First-principles data

According to BEEF-vdW on rescaled rev-vdW-DF2 geometries, Hf in place of one Al atom 2.1 Å below the Al/Ni-terminated NiAl(110) surface (remark: the same calculation in rev-vdW-DF2 missed its lab check on pure metals) has a substitution energy (Hf taken from solid Hf, Al returned to solid Al) of 0.56 eV and a segregation energy (from the like site 4.2 Å deep, negative if this site is favored) of -0.25 eV.